Simulation summary

K2Cd3Ge2S8 in C2; HSE06 hybrid DFT; calculated least direct gap 3.10 eV; calculated band gap with spin-orbit coupling 2.83 eV
NiTi2O5 in C2/c; HSE06 hybrid DFT; calculated least direct gap 3.81 eV
NaTl$_3$Ce$_2$S$_6$ in C2/m, monoclinic; HSE06 hybrid DFT; calculated least direct gap 1.51 eV; calculated band gap with spin-orbit coupling 1.40 eV; calculated least direct gap with spin-orbit coupling 1.40 eV
NiAl$_2$Br$_8$ in C2/c, monoclinic; HSE06 hybrid DFT; calculated least direct gap 3.57 eV